With r2SCAN meta-GGA, we obtain for TaFeRh$_{2}$ (P4/mmm) (remark: doubtful) a volume of 14 Å³ per atom.

Calculations on BiSbTe$_{2}$Br$_{2}$ (Pm) with vdW-DF3-opt2 yield a volume of 34 Å³ per atom.

Calculations on Zn$_{2}$SeTe (P3m1) with SG4 yield a volume of 25 Å³ per atom.

Calculations on Ba2MgIn3 (Cm) (-1.5% biaxial strain in the (001) plane) with HSE06 hybrid DFT yield a volume of 32 Å³ per atom.

With HSE06 hybrid DFT, we obtain for RuSi2Al6 (P-62m) a volume of 16 Å³ per atom.

With HSE06 hybrid DFT, we obtain for YTiSi (P4/nmm) a volume of 20 Å³ per atom.

With MACE-MPA-0 (machine-learned potential), we obtain for TiNbMo4 (F-43m) a volume of 17 Å³ per atom.

With DFT (PBEsol), we obtain for KY$_{2}$NbO$_{6}$ (C2/m) a volume of 14 Å³ per atom.

Calculations on Mo$_{2}$SnN (P6$_{3}$/mmc) with DFT (PBEsol) yield a volume of 14 Å³ per atom.

Calculations on ZrAl (Pnma) with rMS-RPBEl yield a volume of 20 Å³ per atom.

Calculations on CdPd5As (P4/mmm) with optB86b-vdW yield a volume of 16 Å³ per atom.

With LAK, we obtain for VMo$_{3}$ (Fm$\bar{3}$m) a volume of 16 Å³ per atom.